Computed values

We ran PBEsol on ScAl2CNO (space group R-3m) and found that its computed maximum gap around the Fermi energy is 0.226 eV and its computed energy gap between occupied and unoccupied states is 0.226 eV.